{"formula": "tetragonal FeLaSi", "sg": "P4/nmm", "xc": "revTPSS", "magnetic moment [μB/atom]": 0.00}